formula	space group	case	theory	calculated Eg (direct) [eV]
Na2ZrAs2	P-3m1	-	M06-SX	1.000
Zn2PbSeS3	Cm, no. 8	lattice parameters set to Zn2SnSeS3 values	evGW@r2SCAN	1.722